DFT results

compound & case & theory & energy relative to the unstrained cell [meV/atom] & uniaxial stress, positive in tension [GPa] \\
\hline
B1 AlN & under uniaxial strain of +0.75% in the [001] direction & CHGNet 0.3.0+D3(BJ) (machine-learned potential) & 0.465 & 2.404 \\